{"compound": "a-HfO₂ slab with 6.7 surface OH per nm²", "system": "reaction Hf(NMe2)4 → HfC8H24N4(H)* (in which the surface's O-H bond parts, with what it took from the surface in brackets; Hf(NMe2)4 = tetrakis(dimethylamido)hafnium) at a full inhibitor layer of p-toluidine (bound by toluidine + OH* → C7H8N* + H2O; 4.2 per nm²), less one molecule per cell,, 1.19 nm² of surface per supercell", "method": "r2SCAN+rVV10", "remark": "one patch of a glass that a learned potential made", "reacting N-H distance at the transition state [Å]": 1.40, "reacting O-H distance at the transition state [Å]": 1.16}